Q: What does r²SCAN+rVV10 give for orthorhombic Ba2GaTiS5 (barium gallium titanium sulfide) (Cmc21)?
A: The ΔH_f is -1.8 eV per atom.

Q: What does DFT-r2SCAN give for tetragonal YPd7As2 (yttrium palladium arsenide) (I4/mmm)?
A: The ΔH_f is -0.6 eV per atom.